Computed values

Compound; Space group; Method; Remark; Total-energy difference E − E_P63mc [meV per atom]
trigonal silicon carbide; P3m1; PET-OMat-S (machine-learned potential); -; 0.04
WC-type molybdenum mononitride; P-6m2; optB88-vdW; doubtful: it includes the strain energy of another functional's geometry; 97.58
NiAs-type magnesium sulfide; -; PBE; doubtful: it includes the strain energy of another functional's geometry; 13.70
zinc-blende tin carbide; -; PBE; -; 1.17